Simulation summary

BZr in Cmcm / DFT (r2SCAN) / mean atomic volume 14 A^3/atom